Li3MnAl3O7 [Cm] by r2SCAN+U => average volume per atom 8 A^3/atom
Zn2S3 [P21] by r2SCAN+rVV10 => average volume per atom 21 A^3/atom
Ba4SnC3 [C2/m, No. 12] by r2SCAN meta-GGA => average volume per atom 34 A^3/atom
cubic K2LiAlH6 by r2SCAN meta-GGA => average volume per atom 12 A^3/atom